Computed values

- Cs2GaO2 (Ibam): r2SCAN theoretical density 2.44 g cm⁻³, energy above the convex hull of competing phases 127 meV/atom, E_coh per atom 3.46 eV per atom, electronic density of states at the Fermi level N(EF) 0.27 per eV per atom
- Hf2ZrTa4Nb8 (I4/m): r2SCAN theoretical density 11.26 g cm⁻³, energy above the convex hull of competing phases 48 meV/atom, E_coh per atom 6.72 eV per atom, electronic density of states at the Fermi level N(EF) 1.35 per eV per atom
- Zn3BeAl8O16 (P6_3mc): r2SCAN theoretical density 4.39 g cm⁻³, energy above the convex hull of competing phases 14 meV/atom, E_coh per atom 5.90 eV per atom
- LiNiAsO4 (P2/c): r2SCAN+U theoretical density 5.10 g cm⁻³, energy above the convex hull of competing phases 152 meV/atom
- CaY3O2N2 (P4/mmm): r2SCAN theoretical density 5.37 g cm⁻³, energy above the convex hull of competing phases 54 meV/atom, E_coh per atom 6.27 eV per atom, electronic density of states at the Fermi level N(EF) 0.15 per eV per atom
- ErCuO2 (P6_3/mmc): HSE06 theoretical density 7.32 g cm⁻³, energy above the convex hull of competing phases -11 meV/atom
- Li5MgN4 (P4/m): r2SCAN theoretical density 2.20 g cm⁻³, energy above the convex hull of competing phases 250 meV/atom, E_coh per atom 3.14 eV per atom, electronic density of states at the Fermi level N(EF) 0.21 per eV per atom
- Al3Ge (Cmcm), spin polarization neglected: r2SCAN theoretical density 3.36 g cm⁻³, E_coh per atom 3.58 eV per atom, electronic density of states at the Fermi level N(EF) 0.334 per eV per atom
- cadmoselite (cadmium selenide): r2SCAN+rVV10 theoretical density 5.59 g cm⁻³, energy above the convex hull of competing phases -379 meV/atom, E_coh per atom 2.73 eV per atom [measured: density = 5.66 g/cm³ (cadmoselite, wurtzite type, X-ray density), cohesive energy = 108.8 kcal/mol (atomization energy per formula unit)]
- fergusonite LaNbO4 (C2/c): r2SCAN theoretical density 5.85 g cm⁻³, energy above the convex hull of competing phases -84 meV/atom, E_coh per atom 7.05 eV per atom [measured: density = 5.906 g/cm³ (monoclinic, powder, X-ray density, XRD unit cell)]
- ErZrRu2 (Fm-3m): r2SCAN+U theoretical density 10.60 g cm⁻³, electronic density of states at the Fermi level N(EF) 0.38 per eV per atom
- TaV2S6 (P2_1/m): r2SCAN+rVV10 theoretical density 4.68 g cm⁻³, energy above the convex hull of competing phases 6 meV/atom, E_coh per atom 5.17 eV per atom, electronic density of states at the Fermi level N(EF) 0.28 per eV per atom